## (110)-oriented monoclinic titanium tantalum oxide Ti5TaO12 surface (C2/m, monoclinic), outermost layer O, subsurface O and 2 Ti
r²SCAN results
mean in-plane tensile surface stress: -1.0 N/m

## (131)-oriented monoclinic yttrium zirconium nitride Y5ZrN6 surface (C2/m, monoclinic), outermost layer N, subsurface Y5ZrN4
r²SCAN results
mean in-plane tensile surface stress: 2.5 N/m

## (001)-oriented tetragonal Ag4Se5Te surface (I4/m, tetragonal), outermost layer Ag4Se5Te, subsurface Ag4Se5Te
r²SCAN results
mean in-plane tensile surface stress: 0.8 N/m

## SrIrP (P213), (110) surface, ending in half a plane of Sr over SrIrP
r²SCAN results
mean in-plane tensile surface stress: 0.6 N/m

## (100)-oriented tetragonal zirconium lead oxide Zr6Pb2O surface (P4/mnc, tetragonal), outermost layer Zr, subsurface half a plane of Zr and Zr2Pb2O
r²SCAN results
mean in-plane tensile surface stress: 1.4 N/m

## (100)-oriented tetragonal barium magnesium germanide BaMgGe surface (P4/nmm, tetragonal), outermost layer half a plane of BaMgGe, subsurface BaMgGe
r²SCAN results
mean in-plane tensile surface stress: 0.6 N/m

## (001)-oriented orthorhombic manganese aluminum germanide MnAlGe surface (Pnma, orthorhombic), outermost layer Al, subsurface Ge
r²SCAN results
mean in-plane tensile surface stress: 1.0 N/m

## (100)-oriented tetragonal tungsten phosphide W3P surface (I-42m, tetragonal), outermost layer W, subsurface P, 2 W and 2 W
r²SCAN results
mean in-plane tensile surface stress: -0.4 N/m

## (100)-oriented monoclinic tantalum selenide TaSe3 surface (P21/m, monoclinic), outermost layer half a plane of Se, subsurface half a plane of Se and Ta
r2SCAN+rVV10 results
mean in-plane tensile surface stress: 0.4 N/m

## (110)-oriented tetragonal strontium tin phosphide SrSnP surface (P4/nmm, tetragonal), outermost layer SrSnP, subsurface SrSnP
r2SCAN+rVV10 results
mean in-plane tensile surface stress: 0.6 N/m

## (110)-oriented cubic titanium tantalum nitride Ti3TaN4 surface (Pm-3m, cubic), outermost layer half a plane of Ti2N2, subsurface TiTaN2
r²SCAN results
mean in-plane tensile surface stress: 3.2 N/m

## TiCu2 (Cmcm), (001) surface, ending in TiCu2 over TiCu2
r²SCAN results
mean in-plane tensile surface stress: 2.4 N/m

## Pb2CdO2Cl2 (C2/m), (110) surface, ending in Cl over PbO
r2SCAN+rVV10 results
mean in-plane tensile surface stress: 0.0 N/m

## (010)-oriented orthorhombic La-Rh-Sn compound LaRhSn2 surface (Cmcm, orthorhombic), outermost layer Sn, subsurface La
r²SCAN results
mean in-plane tensile surface stress: 0.3 N/m

## (100)-oriented orthorhombic niobium vanadium phosphide NbVP surface (Pnma, orthorhombic), outermost layer P, subsurface V
r²SCAN results
mean in-plane tensile surface stress: 3.1 N/m

## (010)-oriented orthorhombic yttrium germanide Y5Ge6 surface (Cmmm, orthorhombic), outermost layer half a plane of Y, subsurface Ge
r²SCAN results
mean in-plane tensile surface stress: 0.3 N/m